According to r2SCAN, ZrMg in No. 129 has a width of hyperbolic range of 0.00 eV and a mean interband ε2 from 800 to 2500 nm of 39. At the r2SCAN+U level, V3Ba2O9 in No. 4 shows a mean Bader basin volume (Ba) of 23.9 Å³, a mean Bader basin volume (V) of 7.4 Å³ and a mean Bader basin volume (O) of 15.5 Å³. At the HSE06 level, NbTiO4 in No. 65 shows a sizes of the largest moments within atomic spheres (Ti) of 0.47 μB and a sizes of the largest moments within atomic spheres (Nb) of 0.20 μB. According to r2SCAN, Ti2NiPt in Pmmn has a colour CIELAB (L*) of 77, a colour CIELAB (a*) of 3, a colour CIELAB (b*) of 0.00 and a colour CIELAB (C*) of 3.